First-principles data

Q: What does transition-state theory on rev-vdW-DF2//r2SCAN+rVV10 (no better than guessing on published processes) give for the initial uptake of pentakis(dimethylamido)tantalum after the inhibitor acetic acid (100 Pa; a full layer wherever it stays) on bare Cu(111) versus methylated amorphous SiO2 (a model of SiOCH), with 2.8 Si-CH3 and 1.4 OH per nm² (precursor at 10 Pa) (remark: this method missed its lab check on sticking probabilities; first steps on ideal surfaces, not a film's selectivity; one patch of a glass that a learned potential made; the limits are for a further step that takes 1 s or no time; the slab may have a lower form; this approach missed its lab check on selectivity; uptake on Cu(111) is rough)?
A: The lower limit of log_10[R$_{uptake}$(Cu(111))/R$_{uptake}$(SiOCH)] at 150 °C is -24.9, the lower limit of log_10[R$_{uptake}$(Cu(111))/R$_{uptake}$(SiOCH)] at 250 °C is -20.1, the upper limit of the log10 uptake-rate ratio Cu(111)/SiOCH at 150 °C is -16.8 and the upper limit of the log10 uptake-rate ratio Cu(111)/SiOCH at 250 °C is -13.6.